Calculated properties

| crystal | symmetry | system | functional | γ$_{surf}$ [J/m2] |
|---|---|---|---|---|
| orthorhombic W$_3$Re | Immm | (010) surface plane, 4.4-Å-thick slab | MACE-MPA-0 (machine-learned potential) | 2.89 |